{"formula": "an O vacancy near the interface of amorphous Al2O3 on amorphous InGa3Zn2O8", "case": "4.9 Å into the amorphous InGa3Zn2O8 from interface 1, at a site bonded to 1 Ga + 1 In + 1 Zn", "xc": "DFT-HSE06", "remark": "one site in one model; shallow levels aren't counted; a lower structure may be missing", "energetically favored charge state with the Fermi level at the top of the valence band of amorphous InGa3Zn2O8 [e]": 2, "q at EF = E_CBM of amorphous InGa3Zn2O8 [e]": 0.00}
{"formula": "vacant Ga site near the interface of an amorphous HfO2 overlayer on amorphous InGa3Zn2O8", "case": "3.0 Å from interface 1 on the amorphous InGa3Zn2O8 side", "xc": "DFT-HSE06", "remark": "one site in one model; shallow levels aren't counted; the defect moves or rebonds away from this site; includes a wider rearrangement of the stack", "energetically favored charge state with the Fermi level at the top of the valence band of amorphous InGa3Zn2O8 [e]": 3, "q at EF = E_CBM of amorphous InGa3Zn2O8 [e]": -3}